Simulation summary

crystal  symmetry  case  functional  remark  result
CaLa2Sc  P-3m1  -  PET-OMAD-S (machine-learned potential)  -  lowest optical-branch frequency at the BZ center (negative for an imaginary mode) 23.86 1/cm
L12 NbRu3  Pm-3m  -0.8% biaxial strain in the (001) plane  PBEsol  -  lowest optical-branch frequency at the BZ center (negative for an imaginary mode) 145.3 1/cm
K2PtC2  P-3m1  +4.5% (11-20) biaxial strain, out-of-plane dimension fixed  PET-OMat-S (machine-learned potential)  -  lowest optical-branch frequency at the BZ center (negative for an imaginary mode) 41.06 1/cm
cubic Zr3N4  -  -  PBE  -  lowest optical-branch frequency at the BZ center (negative for an imaginary mode) 127.3 1/cm
NaAlSi  P4/nmm  +0.75% uniaxial strain along [001]  PBEsol  -  lowest optical-branch frequency at the BZ center (negative for an imaginary mode) 107.1 1/cm
CuSe  P4/nmm  uniaxially strained by +1.6% along [110], zero transverse strain  r²SCAN+rVV10  -  lowest optical-branch frequency at the BZ center (negative for an imaginary mode) 100.2 1/cm
AlGaAs2  P3m1  -  PBEsol  -  lowest optical-branch frequency at the BZ center (negative for an imaginary mode) 61.91 1/cm
Ge3Sn  P3m1  -  MACE-MPA-0 (machine-learned potential)  -  lowest optical-branch frequency at the BZ center (negative for an imaginary mode) 42.10 1/cm
Hf3Si3N8  P31c  -  PET-OMAD-S (machine-learned potential)  -  lowest optical-branch frequency at the BZ center (negative for an imaginary mode) 61.82 1/cm
Cd2STe  P3m1  +3% isotropic strain within the (0001) plane  PBE+D4  -  lowest optical-branch frequency at the BZ center (negative for an imaginary mode) 30.06 1/cm
cubic LaH3  -  -  revPBE  -  lowest optical-branch frequency at the BZ center (negative for an imaginary mode) 274.3 1/cm
Y2In2AlN5  R-3m  -  MACE-MPA-0+D3(BJ) (machine-learned potential)  -  lowest optical-branch frequency at the BZ center (negative for an imaginary mode) 71.27 1/cm
SiGe  Pmna  -1% isotropic strain within the (001) plane  PBEsol  -  lowest optical-branch frequency at the BZ center (negative for an imaginary mode) 68.68 1/cm
LuOCl  P4/nmm  -  r2SCAN  doubtful: it relaxed to a cell whose proportions differ from the given one's by over 8%  lowest optical-branch frequency at the BZ center (negative for an imaginary mode) 76.81 1/cm; average ε∞ 3.784; mean long-wavelength refractive index 1.945; optical birefringence (extraordinary minus ordinary) -0.132
CdZnO2  P3m1  -1.5% isotropic strain within the (0001) plane  PET-OMAD-S (machine-learned potential)  -  lowest optical-branch frequency at the BZ center (negative for an imaginary mode) 61.24 1/cm
C11b MoSi2  -  P = 12 GPa  PBEsol  -  lowest optical-branch frequency at the BZ center (negative for an imaginary mode) 306.3 1/cm